Computed values

| Compound | Symmetry | Theory | Remark | Mixing energy relative to Rb and W in the Im$\bar{3}$m structure [meV atom⁻¹] |
|---|---|---|---|---|
| Rb3W | Fm-3m | PBE | doubtful: the cell and its end members may not have kept one structure | 2030 |